{"formula": "Zr5NbZn4", "sg": "P4/mmm", "xc": "DFT-r2SCAN", "energy of formation [eV/atom]": -0.23}
{"formula": "ScRuPdIn", "sg": "F-43m", "xc": "DFT-r2SCAN", "energy of formation [eV/atom]": -0.65}
{"formula": "UCu4Al8", "sg": "I4/mmm", "xc": "DFT-r2SCAN", "energy of formation [eV/atom]": -0.28}
{"formula": "Ti2Ni2Cu3", "sg": "C2/m", "xc": "DFT-r2SCAN", "energy of formation [eV/atom]": -0.23}